Calculated properties

Within HSE06 + SOC, electrons in Ba(BrO3)2 (space group C2/c) is found to have an absolute Seebeck coefficient S(T = 900 K) at doping level N = 1e+18 cm⁻³ of -748 μV K⁻¹, an absolute Seebeck coefficient S(T = 900 K) at doping level N = 1e+19 cm⁻³ of -549 μV K⁻¹, an absolute Seebeck coefficient S(T = 900 K) at doping level N = 1e+20 cm⁻³ of -351 μV K⁻¹ and an absolute Seebeck coefficient S(T = 900 K) at doping level N = 1e+21 cm⁻³ of -153 μV K⁻¹.